Simulation summary

the reaction Ir(CH2CHCHCH2)(Cp)* → Ir(CH2CHCHCH2)* + (Cp)* on Ir(111) precovered with 7.4 O per nm², 1.61 nm² cell; r²SCAN+rVV10//rev-vdW-DF2 (remark: the same calculation in rev-vdW-DF2 missed its lab check on clean surfaces' barriers; DFT didn't follow the whole path); Ea from the adsorbed reactant 1.36 eV